r²SCAN gives trigonal Sc₃AgNa₂Se₆ (P3̄1m) a r2SCAN high-frequency relative permittivity of 7.57.
r²SCAN predicts that hexagonal Au₂Pd₃La₃ (P6̄2m) has a formation energy from the elements of -0.92 eV per atom.
HSE predicts that orthorhombic NaKGeO₃ (Pna2₁) has a calculated direct band gap of 4.97 eV, a calculated band gap in the presence of spin-orbit coupling of 4.97 eV, a D_calc of 3.41 g cm⁻³ and a decomposition energy ΔEd (compound minus competing phases) of 8 meV/atom.
r²SCAN+rVV10 gives palmierite-type strontium orthophosphate a magnetic moment per atom of 0.00 μ_B/atom.
r²SCAN+U predicts that orthorhombic VScO₃ (Ibca) has an OER overpotential of 1.40 V, a free energy change from *OH to *O of 0.29 eV and a Gibbs free energy of OH adsorption of 0.50 eV.
r²SCAN predicts that cubic Rh₇Ti (Fm3̄m) has a signed spin polarisation of the current (majority +, minority −) of 0.00 %, a minimum plasma frequency over all directions of 6.86 eV, a maximum directional plasma frequency ωp,max of 6.86 eV, a resistivity × mean free path (ρλ) of 6.2 10⁻¹⁶ Ω m², a resistivity–mean free path product along the most favorable axis of 6.2 10⁻¹⁶ Ω m² and a ρ0λ along the worst transport axis of 6.2 10⁻¹⁶ Ω m².
r²SCAN predicts that orthorhombic Mn₂B₃ (Cmcm) has a D_calc of 5.79 g cm⁻³, a decomposition energy ΔEd (compound minus competing phases) of 36 meV/atom, a cohesive energy per atom of 5.36 eV per atom and an electronic density of states at the Fermi level N(EF) of 0.43 per eV per atom.
r²SCAN gives PrNiGe2 (Cmcm) a shear modulus G of 56 GPa and a modulus of elasticity of 142 GPa.
r²SCAN predicts that Ho2NiIn (P4/mmm) has an average energy of a set of vacancies of 0.98 eV.
r²SCAN+rVV10 gives LiNiIn4 (I4/mcm) a shear modulus G of 27 GPa and a modulus of elasticity of 71 GPa.
r²SCAN predicts that monoclinic SnMgBi₂O₆ (P2₁/c) has a shear modulus G of 69 GPa and a modulus of elasticity of 179 GPa.
B3LYP predicts that rhombohedral ScBi₁₅La₁₆O₄₈ (R3) has a calculated band gap in the presence of spin-orbit coupling of 4.35 eV and a D_calc of 7.01 g cm⁻³.
r²SCAN gives a Cl interstitial defect in monoclinic Zr₂Hf₃N₄ (C2/m) a binding energy of a single interstitial Cl atom of -0.46 eV, a relaxation volume of one Cl interstitial of 12.3 Å3 and a difference in total cell magnetic moment (with minus without one interstitial Cl atom) of 0.00 μ_B.
r²SCAN predicts that trigonal Hf₂SrN₃ (P3̄m1) has a magnetic moment per atom of 0.00 μ_B/atom.
r²SCAN+rVV10 gives an orthorhombic CrLuB₄(221) slab (Cmmm) (no spin) an E_surf of 2.99 J/m².
r²SCAN predicts that an orthorhombic GaMgAg₂F₇(110) slab (Imma) has an E_surf of 0.67 J/m².